Computed values

Within GW (G0W0@PBE), HfPtGe [F-43m] (on the lattice of TiPtGe) is found to have a theoretical energy gap of 1.71 eV. Within TPSS, Hg2AsBr [R3m] is found to have a density of states within about 0.2 eV of the Fermi energy of 0.139 states/eV per atom. Sn3S4Se2 [P3m1] (+3.6% biaxial strain in the (0001) plane, other dimensions held) was studied in DFT-LDA (remark: doubtful: it includes the strain energy of another functional's geometry), where its strain energy equals 40.22 meV per atom. ordered In₀.₅Ga₀.₅Bi [P3m1, no. 156] was studied in DFT (PBEsol), where its density of states within about 0.2 eV of the Fermi energy equals 0.097 states/eV per atom, its modulus of rigidity (Hill average) equals 16.92 GPa, its Young's modulus (Voigt–Reuss–Hill average) equals 44.26 GPa, its C11 equals 61.44 GPa, its C12 equals 29.41 GPa and its C13 equals 22.02 GPa. Within PET-OMat-S (machine-learned potential), La2FeAlO6 [R-3] (+2.4% uniaxial strain along [1-100]) is found to have a strain energy of -0.251 meV per atom and a tension-positive uniaxial stress of 3.416 GPa. ordered In₀.₅Ga₀.₅S [P6̄m2, no. 187] was studied in PBE+D3(BJ), where its hole effective mass mh* harmonically averaged over directions equals 0.357 m₀. Within GFN1-xTB (tight binding), ordered In₀.₅Al₀.₅P [P4̄m2, no. 115] ([001] axis strained uniaxially by +1%) is found to have a strain energy of 0.379 meV per atom and a tension-positive uniaxial stress of 0.511 GPa. Al₃As₂PO₁₂ [C2, no. 5] was studied in CHGNet 0.3.0 (machine-learned potential), where its atomic volume equals 14.7 A^3/atom.